Simulation summary

| crystal | space group | method | V/N [A^3/atom] |
|---|---|---|---|
| BaPt3GeSi | Cmcm | r2SCAN | 22.3 |